Calculated properties

r2SCAN+rVV10 run on single-layer MoS2 with 5.7 adsorbed F atoms per nm², 1.40 nm² slab cell (remark: a rebuilt layer, which a real surface needn't reach; its electronic state is in doubt) finished: ⟨q_Bader⟩ before modification, lifted surface Mo bonded to 5 added F = 1.33 e, post-modification mean Bader charge, lifted surface Mo bonded to 5 added F = 2.79 e, average length of the intact Mo–S back bonds before surface modification (lifted surface Mo bonded to 5 added F) = 2.403 Å, mean interatomic distance r(Mo–S) in the modified structure for intact back bonds of outward-displaced surface Mo coordinated by 5 added F = 2.731 Å